Calculations on a Si dangling bond (backed by three Si, a model of the Pb1 centre) near the interface of SiO2 on Si(001), model 2 (1.1 Å into the Si from interface 2, total charge 0, reaction: Si• + HF → Si-F + H) with r²SCAN (remark: one path at one site in one model; the released atom ends up bonded, not free; an end point may not be fully relaxed; not checked against measurements) yield an initial-state energy, E_IS, with the lone neutral dangling bond and HF in the gas phase as the energy zero of -0.16 eV and an E_TS − E(DB⁰) − E(HF, gas) of 1.13 eV.